Computed values

| Crystal | Case | Functional | Remark | log10 of the net rate per site in s⁻¹ at 150 °C, for this reaction in the absence of competing ones | log10 of the net rate per site in s⁻¹ at 250 °C, for this reaction in the absence of competing ones | log10 of the net rate per site in s⁻¹ at 350 °C, for this reaction in the absence of competing ones |
|---|---|---|---|---|---|---|
| amorphous SiO2 film surface with an areal OH density of 4.1/nm² | reaction O-H* + Ru(acac)3 → O-Ru(acac)2* + Hacac (Ru(acac)3 = tris(acetylacetonato)ruthenium) at a full inhibitor layer of bis(dimethylamino)dimethylsilane (bound by SiMe2(NMe2)2 + H* → SiC4H12N* + C2H7N; 2.1 per nm²), 1.45 nm² surface unit cell, gas-phase pressure of 10 Pa | transition-state theory on optB88-vdW//r²SCAN+rVV10 | not checked against measurements; crowded by its periodic images; one patch of a glass that a learned potential made; the slab has a lower form; with estimated vibrations | -28.3 | -23.8 | -20.8 |